[r2SCAN] Ga4HgAs4S (Cm): density = 5.78 g/cm³, energy above competing phases = 13 meV/atom, cohesive energy = 3.05 eV/atom